crystal & space group & case & theory & remark & vacuum work function [eV] \\
\hline
Br2Cs2I4Ta & C2/m & (110) facet, 6.4 Å slab & r2SCAN meta-GGA & - & 3.72 \\
ordered In$_{0.75}$Ga$_{0.25}$Te & R-3m & (11-20) face, 8.6 Å thick & DFT (PBEsol) & - & 4.56 \\
Te2Se & P63mc & sheet, 4 layers & PBEsol+D3(BJ)+SOC & doubtful & 5.68 \\
Ni$_{2}$Co$_{5}$Rh & Pmmn & (100) face, 4.0 Å thick & r2SCAN meta-GGA & - & 5.01 \\
In$_{7}$Pd$_{2}$Sc & I4/mmm & (100) face, 6.8 Å thick & DFT (PBEsol) & - & 4.27 \\
ScMo2Al4 & I4/mmm & (101) surface, 16.5 Å film & DFT-LDA & - & 4.73 \\
MoNb$_{2}$HfC$_{4}$ & C2/m & (010) face, 7.9 Å thick & r2SCAN meta-GGA & - & 3.69 \\
Sn$_{2}$Rh & I4/mcm & (101) face, 6.4 Å thick & DFT (PBEsol) & - & 4.37 \\
SnInHf$_{4}$ & P4/mcc & (101) face, 4.3 Å thick & HSE06 hybrid DFT & - & 4.13 \\
Ca2Au3Al4Si2 & Cmmm & (110) surface, 12.2 Å film & DFT (PBEsol) & - & 4.07 \\
Cr$_{6}$YGe$_{6}$ & P6/mmm & (10-11) face, 11.6 Å thick & DFT (PBEsol) & - & 4.61 \\
BiZnCu & F-43m & (110) face, 4.4 Å thick & HSE06 hybrid DFT & - & 3.24 \\